Simulation summary

HSE06 run on Sr2Ag4Zn3In (P-4m2, #115) finished: DOS near EF (about ±0.4 eV) = 0.401 states/eV per atom
LAK run on ZrTiN2 (P4mm), Mo substituting for Zr (site 4 of 4), 25% Mo finished: DOS near EF (about ±0.4 eV) = 0.478 states/eV per atom
rVV10 run on Mo2VReS8 (Cm, #8), point defect N_S (site 6 of 8), sublattice concentration 1/16 finished: DOS near EF (about ±0.4 eV) = 0.330 states/eV per atom
LDA run on ordered Sn0.125Ge0.75Si0.125 (Cm, #8), neutral point defect Vac_Si (next to 4 Ge), supercell of 48 atoms (remark: doubtful: a label or description may not fit the structure that was computed) finished: DOS near EF (about ±0.4 eV) = 0.145 states/eV per atom
r2SCAN run on Fe2Si (P-3m1), Pt substituting for Si, 1 in 12 (remark: doubtful) finished: DOS near EF (about ±0.4 eV) = 0.593 states/eV per atom, spin polarization ratio near the Fermi energy = -10.97 %, total spin magnetic moment of the cell = 40.32 μ_B, maximum local spin moment = 2.795 μ_B
optB86b-vdW run on Sc6PtBi2 (P31m, #157), neutral point defect Bi_i, supercell of 27 atoms finished: DOS near EF (about ±0.4 eV) = 1.003 states/eV per atom
HSEsol run on Ni5Cu3In4 (P3m1), Pt substituting for Cu (next to 5 In and 9 Ni), 1 in 9 finished: DOS near EF (about ±0.4 eV) = 0.371 states/eV per atom
optPBE-vdW run on NiCo2O4 (Imma), neutral O vacancy (next to 3 Co and 1 Ni), 28-atom cell (remark: doubtful) finished: DOS near EF (about ±0.4 eV) = 0.599 states/eV per atom, spin polarization ratio near the Fermi energy = -54.19 %, total spin magnetic moment of the cell = 7.997 μ_B, maximum local spin moment = 2.366 μ_B
PBEsol run on Hf2ZrCo9 (C2/m, #12) finished: DOS near EF (about ±0.4 eV) = 1.371 states/eV per atom, spin polarization ratio near the Fermi energy = -38.01 %, maximum local spin moment = 1.142 μ_B
rev-vdW-DF2 run on 1T-TiTe2 (P-3m1) finished: DOS near EF (about ±0.4 eV) = 0.552 states/eV per atom
r2SCAN+rVV10 run on SrMgPdAg (R3m, #160), point defect Cu_Pd, sublattice concentration 1/8 finished: DOS near EF (about ±0.4 eV) = 0.379 states/eV per atom
HSE06 run on Y3Cu2Al (P4/mmm, #123), neutral point defect Vac_Al, supercell of 24 atoms finished: DOS near EF (about ±0.4 eV) = 0.592 states/eV per atom
HSE06 run on Sr2Pd4SnSb3 (P-4m2, #115), neutral point defect Vac_Sb (4-fold site), supercell of 30 atoms finished: DOS near EF (about ±0.4 eV) = 0.413 states/eV per atom
HISS run on In4GeS3 (I4/mmm, #139), neutral point defect Vac_In (next to 1 Ge and 5 S), supercell of 32 atoms finished: DOS near EF (about ±0.4 eV) = 0.170 states/eV per atom
SG4 run on Ru3IrCu2Al6 (P4/mmm, #123) finished: DOS near EF (about ±0.4 eV) = 0.484 states/eV per atom
PBEsol run on La2Pd3AgP4 (P-4m2, #115), point defect As_P (site 3 of 3), dopant: As, 12.5% finished: DOS near EF (about ±0.4 eV) = 0.315 states/eV per atom
AM05 run on Ca2Pt4ZnSn3 (P-4m2, #115), neutral point defect Vac_Sn (4-fold site), supercell of 30 atoms finished: DOS near EF (about ±0.4 eV) = 0.504 states/eV per atom
r2SCAN+SOC run on In3NAsSb (Imm2), Cd substituting for In (site 1 of 3), 1 in 15 finished: DOS near EF (about ±0.4 eV) = 0.136 states/eV per atom
r2SCAN+D4 run on Na3HgF6 (R3, #146), neutral point defect Vac_Na (site 2 of 3), supercell of 30 atoms (remark: doubtful: the average over energy may be far from the value at the Fermi level itself, and can even change the other way) finished: DOS near EF (about ±0.4 eV) = 0.571 states/eV per atom
PBEsol run on BaRh3Ge2 (P6/mmm, #191), point defect As_Ge, sublattice concentration 1/12 finished: DOS near EF (about ±0.4 eV) = 0.351 states/eV per atom
optB88-vdW run on AgTaS3 (Cmcm, #63), point defect Pt_Ag, sublattice concentration 1/6 finished: DOS near EF (about ±0.4 eV) = 0.201 states/eV per atom
PBEsol run on Ru2B3 (P6_3/mmc, #194) finished: DOS near EF (about ±0.4 eV) = 0.216 states/eV per atom
LDA run on Y3InO (P6_3/mmc, #194), point defect La_Y, dopant: La, 8.33% finished: DOS near EF (about ±0.4 eV) = 0.829 states/eV per atom
r2SCAN+D3(BJ) run on Hf2SnSe4Te2 (P3m1, #156), point defect Zr_Hf (next to 3 Se and 3 Te), sublattice concentration 1/8 finished: DOS near EF (about ±0.4 eV) = 0.171 states/eV per atom